We ran DFT (PBEsol) on an isolated Cu adatom at an Mn-alloyed B-type step edge on Cu(111) (Mn in alternate edge sites) (remark: the added element's arrangement is assumed) and found that its nearest-neighbour distance to Cu at the foot of the step is 2.37 Å, its Bader net atomic charge at the bottom of the step is -0.07 e and its absolute Hirshfeld spin magnetic moment at the base of the step is 0.08 Bohr magnetons.